According to r²SCAN, CaIn2S4 (Cmcm) has an average atomic basin volume of calcium from Bader analysis of 13.5 Å^3, an average atomic basin volume of indium from Bader analysis of 15.2 Å^3 and an average atomic basin volume of sulfur from Bader analysis of 27.0 Å^3.
At the r²SCAN level, rhombohedral Ga2MgPd4Sc (R-3m) shows an average atomic basin volume of scandium from Bader analysis of 9.8 Å^3, an average atomic basin volume of magnesium from Bader analysis of 5.3 Å^3, an average atomic basin volume of palladium from Bader analysis of 19.9 Å^3 and an average atomic basin volume of gallium from Bader analysis of 14.3 Å^3.